DFT results

With r2SCAN, we obtain for L21 TiRu₂Ga a lowest zone-centre optic mode frequency (negative when imaginary) of 186.0 1/cm. Calculations on HgF (I4/mmm) with LDA (remark: doubtful: it relaxed to a cell whose proportions differ from the given one's by over 8%) yield a lowest zone-centre optic mode frequency (negative when imaginary) of 37.68 1/cm. Calculations on SiS₂ (P3₂21) (pressurized to 4.5 GPa) with LDA yield a lowest zone-centre optic mode frequency (negative when imaginary) of 79.89 1/cm, an average electronic part of the relative permittivity of 7.380, an orientationally averaged refractive index in the long-wavelength limit of 2.717 and an optical anisotropy Δn (n_e − n_o) of 0.193. Calculations on Ba₂GeTe₂F₂ (P-4m2) with r2SCAN yield a lowest zone-centre optic mode frequency (negative when imaginary) of 32.94 1/cm.